DFT results

Compound  Symmetry  System  Theory  Remark  Result
Hf2SnN MAX phase  P63/mmc  -  HSE06 hybrid DFT  -  lowest optical phonon at the zone centre (negative if imaginary) 53.86 cm⁻¹
Zr3Ni  P4/mmm  -  r2SCAN meta-GGA  -  volume 19.6 Å³/atom
Na2CdSiSeTe3  Cm  -  r2SCAN meta-GGA  without LO-TO splitting  top optical phonon 408 cm-1
CuSiO3  Pmma, orthorhombic  ε_biax = +0.5% in the (001) plane  vdW-DF-C09  not the ground state  largest spin moment on one atom 0.613 μB